First-principles data

An ordered monolayer of the phosphonic acid C7H9O3P (R-PO(OH)2 → RPO3H* + ½ H2, R = benzyl) on clean RuAl(110) surface was studied in r²SCAN+rVV10 on rev-vdW-DF2 geometries (remark: not checked against measurements; r2SCAN+rVV10's magnetism here may be an artefact; a small difference, which magnifies errors), where its reaction energy per added molecule (on going from 3.19 to 3.99 per nm², negative if favourable) equals -2.0 eV.

An ordered monolayer of the thiol C11H25NS (R-SH → RS* + H*, R = 11-aminoundecyl, H* on a surface anion) on unpassivated (110) face of rutile-structured SnO₂ was studied in BEEF-vdW on rev-vdW-DF2 geometries (remark: not checked against measurements; sensitive to the slab's thickness; a small difference, which magnifies errors), where its reaction energy per added molecule (on going from 2.33 to 3.11 per nm², negative if favourable) equals -1.9 eV and its reaction energy per added molecule (on going from 3.11 to 4.66 per nm², negative if favourable) equals -0.5 eV.

An ordered monolayer of the sulfonic acid C6H6O3S (R-SO3H → RSO3* + H*, R = phenyl, H* on a surface anion) on bare monoclinic ZrO2(-111) was studied in r²SCAN+rVV10 on rev-vdW-DF2 geometries (remark: not checked against measurements; a small difference, which magnifies errors), where its reaction energy per added molecule (on going from 2.25 to 4.51 per nm², negative if favourable) equals -1.9 eV.

Within rev-vdW-DF2, an ordered monolayer of the alkene C10H20 (Ge-H* + R-CH=CH2 → Ge-CH2CH2R*, R = octyl) on Ge(111), with one H on each top Ge atom (remark: not checked against measurements; a small difference, which magnifies errors) is found to have a reaction energy per added molecule (on going from 3.61 to 4.81 per nm², negative if favourable) of -2.0 eV.